First-principles data

When ThCr2Si2-type Co2TlS2 (space group I4/mmm) is calculated with PBE, the calculated band gap is 0.00 eV. When BaSrHf2O6 (space group P4/mmm) (+2.4% uniaxial strain along [001]) is calculated with PBE0@PBE, the calculated band gap is 6.06 eV. When InNbO2S2 (space group No. 4) (+1.6% biaxial strain in the (001) plane) is calculated with PBE, the calculated band gap is 1.53 eV. When Si4CGe3 (space group No. 38) (-1.6% uniaxial strain along [010]) is calculated with PBE+D3(BJ), the calculated band gap is 0.00 eV.